## reaction of adsorbed Ti(CH3) with adsorbed H to give adsorbed Ti and adsorbed CH4 on Si/Ti-terminated Ti5Si3(0001)
optB88-vdW//rev-vdW-DF2 results
remark: this method puts whole depositions too far uphill; the program warned about an electronic state
ΔE of reaction with adsorbates at infinite separation: 1.27 eV

## *CH2C(CH)CH2 → *CH2CCH + *CH2 on the Al-terminated (10-11) facet of Ni2Al3
optB88-vdW//rev-vdW-DF2 results
remark: not checked against measurements
ΔE of reaction with adsorbates at infinite separation: -0.10 eV

## SiHF3* → SiHF2* + F* on the Si-terminated Mo5Si3(110) surface
RPBE//rev-vdW-DF2 results
remark: not checked against measurements
ΔE of reaction with adsorbates at infinite separation: -0.55 eV

## splitting of surface-bound SiHCl3 into adsorbed SiHCl2 and one chlorine adatom on the silicon-terminated (112) face of tetragonal MoSi2 precovered with 14.5 fluorine atoms per square nanometer, A = 1.24 nm²
optB88-vdW//rev-vdW-DF2 results
remark: not checked against measurements; the surface itself rearranges; the layer rearranges into a higher form than its reference, and a lower one may exist; an adsorbed state may be short-lived; the layer has a lower arrangement that the search missed; may include a further rebuilding of the surface
ΔE of reaction with adsorbates at infinite separation: 0.65 eV

## BSG oxide with a 4:15 B-to-Si atomic ratio (simulation cell Si30B8O72), reaction Si-O + H2 → Si-H + H-O of one molecule with one Si-O bond, minimum over the sampled bonds of this type
rev-vdW-DF2 on r2SCAN+rVV10 geometries results
remark: the same calculation in r2SCAN+rVV10 missed its lab check on reaction energies; the glass is a bond-switching model
reaction energy relative to the gas-phase molecule and the pristine glass (negative = exothermic): 0.58 eV

## reaction SiCH3* → CH3* + Si* on Si/Ti-terminated C54-TiSi2(131) (axes a < b < c)
rev-vdW-DF2 results
remark: not checked against measurements
ΔE of reaction with adsorbates at infinite separation: 0.09 eV

## alpha-cristobalite SiO2 (101) surface, single silanol coverage 4.9 /nm², reaction O-Co(C5H5)* + MeOH → O-Co(OMe)* + CpH (co-reactant's ligand exchange; following O-H* + CoCp2 → O-Co(C5H5)* + CpH; the grafted Co is bonded to one O and one OH of the surface), surface supercell of 1.63 nm²
HSE06-D3(BJ)//r2SCAN+rVV10 results
remark: not checked against measurements; the reference surface isn't in its lowest form; the reference surface relaxed to a lower form
E(separated products) − E(separated reactants): 0.48 eV
energy of reaction from isolated reactants to adsorbed products, before any product desorbs: -0.41 eV
product desorption energy: 0.88 eV

## reaction Cu(hfac)(cod)* → Cu(cyclo[CCH2CH2CHCHCH2CH2CH])(hfac)* + H* on Al-terminated θ-CuAl2(001), cod: 1,5-cyclooctadiene, hfac: hexafluoroacetylacetonate
optB88-vdW//rev-vdW-DF2 results
remark: this method puts whole depositions too far uphill; a bond is so stretched that an adsorbate may be little more than its pieces; the surface itself rearranges
ΔE of reaction with adsorbates at infinite separation: -0.38 eV

## *Mo(NH3)P(PF3)3 → *Mo(NH3)P(PF3)2 + *PF3 on β-Mo2N(001) (Mo/N-terminated)
optB88-vdW//rev-vdW-DF2 results
remark: this method puts whole depositions too far uphill
ΔE of reaction with adsorbates at infinite separation: -0.92 eV

## NH3* → NH2* + H* on Ru(0001) with 3.1 nm⁻² of preadsorbed N,N'-dimethylacetamidinate, 1.59 nm² cell, Me-amd: N,N'-dimethylacetamidinate
optB88-vdW//rev-vdW-DF2 results
remark: not checked against measurements
ΔE of reaction with adsorbates at infinite separation: -0.47 eV

## reaction Hf(CH3)2(Cp)* → Hf(CH3)(Cp)* + CH3* on Hf/N-terminated HfN(100)
optB88-vdW//rev-vdW-DF2 results
remark: this method puts whole depositions too far uphill
ΔE of reaction with adsorbates at infinite separation: 0.16 eV

## (0001)-oriented beta-Si3N4 with surface concentrations of 6.0 NH2/nm2 and 6.0 NH/nm2, reaction N-H* + N-Si(NH2)3* → (N)2Si(NH2)2* + NH3 (condensation; following N-H* + SiCl4 → N-SiCl3* + HCl and then N-SiCl3* + NH3 → N-SiCl2(NH2)* + HCl and then N-SiCl2(NH2)* + NH3 → N-SiCl(NH2)2* + HCl and then N-SiCl(NH2)2* + NH3 → N-Si(NH2)3* + HCl; the grafted Si is bonded to one NH of the surface), simulation cell of area 1.50 nm²
HSE06-D3(BJ)//r2SCAN+rVV10 with a ωB97M-V cluster correction results
remark: not checked against measurements
energy of the separated products relative to the initial state: 0.49 eV